free-standing (001) slab of monoclinic (P21/c) HfO₂ with 6 cation layers, with 2 × (O added as a peroxide) on each face per 26 Å² cell
functional: HSE06 on r2SCAN+rVV10 geometries
remark: this method missed its lab check; the k-mesh can miss a band edge
ionisation energy from the bulk band edge (mean of both faces): 9.71 eV

free-standing (010) slab of monoclinic (P21/c) Hf₀.₅Zr₀.₅O₂ with 3 cation layers, Hf and Zr in alternate planes, bare
functional: HSE06 on r2SCAN+rVV10 geometries
remark: not checked against measurements; it may have no barrier to the lower form; only metastable; the k-mesh can miss a band edge
IP (surface with the higher vacuum level): 8.36 eV
E_vac − E_VBM at the surface with the lower E_vac: 8.03 eV
higher-vacuum-level-side electron affinity: 3.21 eV
EEA on the low-vacuum-level side of the slab: 2.87 eV
calculated band gap (counting any surface states): 5.16 eV

a free-standing (100) film of 6 cation layers cut from antipolar orthorhombic (Pbca) ZrO2, indexed on a 10.1 × 5.3 × 5.1 Å cell, at +3% biaxial strain, bare
functional: HSE06 on r2SCAN+rVV10 geometries
remark: not checked against measurements; it may have no barrier to the lower form; only metastable; the k-mesh can miss a band edge
average ionization potential of the two surfaces: 8.14 eV
χ (mean of both faces): 3.30 eV
calculated band gap (counting any surface states): 4.83 eV